First-principles data

HSE06 run on In5 Ti2, slab model of the (100) surface, ~10 Å thick, outermost In replaced by Zn (remark: doubtful) finished: electronic DOS in a window of about ±0.2 eV centered on the Fermi energy = 0.388 states/eV per atom